Crystal  Case  Functional  Remark  NQCC C_Q for ¹⁷O [MHz]
amorphous InGaZnO4 (cooled at 3 K/ps)  O atom (bonded to 1 In and 2 Ga; 2.32 Å from the defect) at an O vacancy (charge +2; the missing O was bonded to 2 In, 1 Ga and 1 Zn; nearest metals In at 2.3 Å, Zn at 2.4 Å, In at 2.4 Å, Ga at 2.7 Å and Zn at 3.2 Å)  LAK on r2SCAN geometries  such values missed their lab check; a learned potential made the glass  5.19